Simulation summary

Calculations on HfSSe [P3m1] with PBE+D3(BJ) (remark: without LO-TO splitting) yield a highest zone-center phonon frequency of 305 cm-1.